orthorhombic Li<sub>2</sub>BaPH [Cmcm, #63] by r2SCAN → density 3.441 g/cm³, mean distance to the nearest neighbour 2.296 Å, lattice constant a 4.284 Å, lattice constant b 11.52 Å, lattice constant c 7.168 Å, mean distance from the Ba site to its 4 nearest neighbours 2.897 Å
ScBiIn2O6 [P-6m2] by HSE06 → density 6.861 g/cm³, mean distance to the nearest neighbour 2.143 Å, lattice constant a 3.585 Å, lattice constant c 25.21 Å, mean distance from the Sc site to its 6 nearest neighbours 2.245 Å
orthorhombic La<sub>2</sub>NiLiSn<sub>4</sub> intermetallic [Amm2, #38] by r2SCAN → density 6.968 g/cm³, mean distance to the nearest neighbour 2.754 Å, lattice constant a 4.541 Å, lattice constant b 4.534 Å, lattice constant c 18.94 Å, mean distance from the Sn site to its first shell of neighbours 2.686 Å
NbWMn₂ [Fm3̄m, no. 225] by r2SCAN → density 11.74 g/cm³, mean distance to the nearest neighbour 2.609 Å, lattice constant a 6.024 Å, mean distance from the Mn site to its 8 nearest neighbours 2.609 Å
monoclinic TiCoNi<sub>4</sub>Al<sub>8</sub> intermetallic [P2/m, #10] by r2SCAN → density 4.864 g/cm³, mean distance to the nearest neighbour 2.434 Å, lattice constant a 7.027 Å, lattice constant b 4.054 Å, lattice constant c 7.136 Å, β of the conventional cell 110.6 °
monoclinic Sr<sub>2</sub>RhZn intermetallic [P2<sub>1</sub>/m, #11] by r2SCAN → density 5.038 g/cm³, mean distance to the nearest neighbour 2.842 Å, lattice constant a 6.280 Å, lattice constant b 4.314 Å, lattice constant c 8.888 Å, β of the conventional cell 109.9 °
hexagonal iron gallium carbide Fe<sub>3</sub>GaC<sub>2</sub> [P6<sub>3</sub>/mmc, #194] by r2SCAN → density 7.326 g/cm³, mean distance to the nearest neighbour 2.024 Å, lattice constant a 2.885 Å, lattice constant c 16.43 Å, mean distance from the Fe site to its first shell of neighbours 1.970 Å
tetragonal silver manganese gallium selenide AgMn<sub>2</sub>GaSe<sub>4</sub> [I-42m, #121] by r2SCAN (remark: not the ground state) → density 4.970 g/cm³, mean distance to the nearest neighbour 2.481 Å, lattice constant a 5.970 Å, lattice constant c 11.31 Å, mean distance from the Mn site to its 4 nearest neighbours 2.547 Å
rhombohedral MgSc<sub>2</sub>GeO<sub>6</sub> [R3, #146] by r2SCAN → density 4.419 g/cm³, mean distance to the nearest neighbour 1.956 Å, lattice constant a 5.179 Å, lattice constant c 13.73 Å, mean distance from the Ge site to its 6 nearest neighbours 1.920 Å
tetragonal In<sub>5</sub>Sn<sub>3</sub> intermetallic [P4/mmm, #123] by r2SCAN → density 7.238 g/cm³, mean distance to the nearest neighbour 3.284 Å
tetragonal ordered SrS<sub>0.5</sub>Te<sub>0.5</sub> [P4/nmm, #129] by r2SCAN → density 3.776 g/cm³, mean distance to the nearest neighbour 2.942 Å, lattice constant a 5.291 Å, lattice constant c 10.52 Å, mean distance from the S site to its 5 nearest neighbours 2.836 Å
tetragonal Co<sub>5</sub>RuCu intermetallic [I4mm, #107] by PBEsol → density 9.950 g/cm³, mean distance to the nearest neighbour 2.445 Å, lattice constant a 2.521 Å, lattice constant c 24.12 Å, mean distance from the Ru site to its 12 nearest neighbours 2.524 Å